First-principles data

r2SCAN+rVV10 gives YAgP$_2$Se$_6$ in P$\bar{3}$1c a n(Ag 4d) per atom summed over filled states of 9.9, a centroid of the occupied Ag 4d PDOS (E$_{VBM}$ = 0) of -3.02 eV, a n(Y 4d) per atom summed over filled states of 1.8, a n(P 3p) per atom summed over filled states of 3.0, a n(Se 4p) per atom summed over filled states of 4.5 and a centroid of the occupied Se 4p PDOS (E$_{VBM}$ = 0) of -2.52 eV.

DFT-r2SCAN predicts that Nb$_2$Ru$_2$Zn in Cmcm has an interband imaginary permittivity ε″ at 3 eV of 28 and an interband imaginary permittivity ε″ at 5 eV of 12.